Calculated properties

| compound | space group | method | perceptual lightness L* | color coordinate a* | b* value | CIELAB chroma C* |
|---|---|---|---|---|---|---|
| Rh3As2 | No. 115 | DFT-r2SCAN | 79 | -1 | 1 | 1 |
| RhPdZnIn | Pmmm | DFT-r2SCAN | 78 | 1 | 4 | 4 |
| MgMoB4 | No. 71 | DFT-r2SCAN | 72 | 2 | 12 | 12 |
| YIr4B4 | No. 86 | DFT-r2SCAN | 75 | -1 | 3 | 3 |
| MgNi4Zn8 | No. 139 | DFT-r2SCAN | 77 | 0.00 | 2 | 2 |
| Sc6Pt5Ge | No. 10 | DFT-r2SCAN | 72 | 7 | 19 | 20 |
| PdTe2 | P-3m1 | r2SCAN+rVV10 | 91 | -1 | 3 | 3 |
| Sr3Au8 | No. 71 | DFT-r2SCAN | 75 | 3 | 10 | 10 |
| YAg2SnCl8 | No. 10 | r2SCAN+rVV10 | 37 | -3 | -6 | 7 |
| HfNb2Re3 | No. 123 | DFT-r2SCAN | 80 | -1 | 4 | 4 |
| LaAuCd2 | No. 63 | DFT-r2SCAN | 82 | 2 | 0.00 | 2 |
| Cu2MnGe | No. 123 | DFT-r2SCAN | 81 | -1 | 6 | 6 |